Computed values

r²SCAN run on Mg2Hg2SSe3 (R3m) finished: harmonic average of the effective mass of holes over crystal directions = 0.174 m0
optB88-vdW run on Cu2InGa4 (C2/m) finished: N(E) within ~0.2 eV of E_F = 0.323 states/eV per atom
PET-OMat-S (machine-learned potential) run on Ir7Ag (Fmm2) finished: modulus of rigidity (Hill average) = 108.0 GPa, Hill Young's modulus E_H = 288.7 GPa, ν (Hill average) = 0.336, polycrystalline P-wave velocity = 4.644 km s⁻¹, polycrystalline transverse sound velocity = 2.307 km s⁻¹, Debye temperature from elastic constants = 313.5 K
r2SCAN+SOC run on YSn3 (P4/mmm), in the unit cell of NpSn3 finished: N(E) within ~0.4 eV of E_F = 0.442 states/eV per atom